Computed values

We ran PBE+D3 on a (100) slab of barium monosilicide (BaSi) in #63 (10.1 Å thick film) and found that its DOS within ~0.2 eV of EF is 0.719 states/eV per atom. We ran PBEsol on FeCrSi₂(001) in #4 (9.0 Å thick film) and found that its DOS within ~0.2 eV of EF is 0.895 states/eV per atom, its degree of spin polarisation around EF is 3.60 % and its largest on-site spin moment is 1.716 μ_B. We ran r2SCAN+rVV10 on PtCoO₂ delafossite(112̄0) (4.3 Å thick film) and found that its DOS within ~0.2 eV of EF is 0.588 states/eV per atom. When RhCo₂ in #164 is calculated with LDA, the DOS within ~0.2 eV of EF is 1.450 states/eV per atom, the avg. Fermi velocity vF is 2.873 10⁵ m/s, the degree of spin polarisation around EF is -23.69 % and the largest on-site spin moment is 1.745 μ_B. We ran PBE on AgCuGeSe3 in Cm and found that its DOS within ~0.2 eV of EF is 0.165 states/eV per atom. We ran PBEsol on Ti₄C₃N(112̄0) in #166 (4.5 Å thick film) and found that its DOS within ~0.2 eV of EF is 0.501 states/eV per atom. When a slab model of the (110) surface of Sc₂BC₂ (around 9 angstroms thick, outermost scandium swapped out for lithium) is calculated with PBEsol, the DOS within ~0.2 eV of EF is 0.375 states/eV per atom. When Pt₃TeSSe₄(010) in #8 (7.6 Å thick film) is calculated with PBEsol, the DOS within ~0.2 eV of EF is 0.508 states/eV per atom.